Simulation summary

- SiC (P6_3mc), 4H polytype, pure shear stress on the (0001) plane in the [1-100] direction: HSE06 on r²SCAN geometries (remark: the same calculation in r2SCAN missed its lab check) τ_ideal (est. at r2SCAN γ_peak) 33.7 GPa
- Ru(acac)2(CO)2 adsorbed on Ru(0001), acac: acetylacetonate: optB88-vdW//rev-vdW-DF2 (remark: the same calculation in rev-vdW-DF2 missed its lab check on binding energies) ΔG_ads (harmonic approximation, 200 °C, 10 Pa) -1.16 eV, ΔG_ads (harmonic approximation, 300 °C, 10 Pa) -0.80 eV, ΔG_ads (harmonic approximation, 400 °C, 10 Pa) -0.45 eV
- m-HfO2, Mo_{Hf}, spin magnetic moments of 1 and 0 μB in charge states -3 and -4, respectively, metastable in charge state -3: HSE06 (remark: one charge is never the lowest (negative U); the host also self-traps holes; such energies were too low in their lab check) vertical emission energy for recombination of a valence band hole with the defect in charge state -4 4.65 eV
- Ca-substituted polar orthorhombic HfO2 with Ca on 3.12% of cation sites and 1.56% of the O sites vacant to compensate it, zero pressure, one Hf31CaO63 SQS: r²SCAN+rVV10 mean static k value at fixed strain 20.8, static dielectric tensor component ε_11 at fixed strain, with 1 along the long axis a 18.7, b-axis static k value at fixed strain 22.1, static relative permittivity ε_r along the polar c-axis at constant strain 21.8
- AlH(CH3)* dissociation into AlH* and CH3* on the Al/Ni-terminated NiAl(110) surface: r²SCAN+rVV10//rev-vdW-DF2 (remark: this method puts whole depositions too far uphill) ΔE of reaction with adsorbates at infinite separation 0.81 eV
- ZnO, As_{O}, charge 0, spin 1/2, about Cs symmetry, nucleus: Zn with 3 O at 1.96 to 1.98 Å and 1 As at 2.35 Å, 2.35 Å from the atom with the most spin: r²SCAN on HSE06 geometries zinc-67 nuclear quadrupole coupling constant (NQCC) 16.7 MHz, net spin within the atom's Voronoi cell 0.047 electrons
- gaseous InMe3(PMe3): PBE0-D3(BJ) d(In-C), centre to ligand 2.184 Å, d(In-P), centre to ligand 2.715 Å, intrinsic atomic orbital (IAO) charge of the central In atom 0.76 e, QTAIM charge on the central In 1.20 e
- Pca21-phase ZrO2 doped with 6.25% Al and 6.25% Ga (cation-site basis) and containing 3.12% compensating O vacancies (O-site basis), zero pressure, one Zr28Al2Ga2O62 SQS: HSE06 (remark: not checked against measurements; the polar phase is strongly distorted) Hill-averaged bulk modulus 176 GPa, shear modulus (Voigt–Reuss–Hill average) 74 GPa
- gaseous AgI: ωB97M-V//PBE0-D3(BJ) multiplicity (2S + 1) of the ground state 1
- amorphous InGaZnO4 with a low mass density of 5.24 g cm⁻³, Zn atom (bonded to 5 O at 2.00 to 2.27 Å) (the higher in coupling of 2 such), non-defective cell, melt-quench realization 6: HSE06 on r²SCAN geometries (remark: such values missed their lab check; a learned potential made the glass) electric quadrupole interaction constant C_Q(⁶⁷Zn) 28.3 MHz
- cubic BAs (F-43m), Hf_{B}, off-centre Hf configuration with q = +1, phonon–electron scattering omitted: HSE06 (partly with r²SCAN force constants) + T-matrix and Boltzmann transport (remark: the same calculation in r2SCAN missed its lab check on dopants that give free carriers; from a small supercell, whose images affect the defect strongly) number density of defects degrading the 300 K lattice thermal conductivity by 10% 2.5e+17 cm⁻³, number density of defects degrading the 300 K lattice thermal conductivity by 50% 2.5e+18 cm⁻³
- GaN (P63mc) with Sn on 6.25% of the Ga sites (2.7×10²¹ cm⁻³), periodic array of neutral dopants, at the undoped r2SCAN lattice, no spin-orbit coupling: r2SCAN (remark: the same calculation in HSE06 missed its lab check; the Fermi level is uncertain) E_F relative to the VB edge 3.808 eV, increase in the optical absorption threshold energy 1.807 eV
- Mo native oxide, modeled as a-MoO3 with 4.1 OH/nm², reaction Hf(NMe2)4 → Hf(NMe2)3* + NMe2* (Hf(NMe2)4 = tetrakis(dimethylamido)hafnium) at a full inhibitor layer of aniline (bound by aniline + OH* → C6H6N* + H2O; 2.7 per nm²), simulation cell cross-section 1.46 nm²: optB88-vdW//r²SCAN+rVV10 (remark: not checked against measurements; a structure isn't fully relaxed; from a constrained structure, not a true saddle; its electronic state is in doubt; one patch of a glass that a learned potential made) ΔE‡ relative to the separated reactants -1.74 eV, activation energy from the adsorbed state 0.29 eV, change in transition-state energy on inhibition, inhibited minus uninhibited, most favourable site on each surface -0.37 eV
- amorphous Si3N4 with 4.3 F and 4.3 NH per nm², etch step (*N)3SiF + H2O(g) → (*N)2SiF(OH) + *NH (H2O breaking the Si-N back bond), at the Si that starts bonded to F at 1.58, N at 1.73, N at 1.77 and N at 1.80 Å, whose 1.80 Å bond breaks, 1.16 nm² cell: r²SCAN+rVV10 (remark: not checked against measurements; its edge-sharing tetrahedra may be unusually reactive; one patch of a glass that a learned potential made; one site of one small amorphous model; the surface is metastable, as it has a lower form) reaction energy from separated reactants to product -1.69 eV
- reaction SiH2F-SiH3 + OH⁻ (Si-Si cleavage, aqueous, Si cluster model), 3 additional explicit water molecules, 1 M etchant, associative mechanism: LC-ωPBE-D3(BJ)/SMD//B3LYP-D4 (remark: this method missed its lab check; the change with temperature is unreliable; rough, as its top isn't a saddle) log10 of the reaction rate per bond in 1/s from the Eyring equation at 80 °C with 1 M etchant 5.6
- Sn(NMe2)4 adsorbed on bare α-quartz SiO2(0001), closed by siloxane bridges, intact molecule, surface coverage 0.70 nm^-2: r²SCAN+rVV10 (remark: not checked against measurements) adsorption energy (negative if bound) -0.70 eV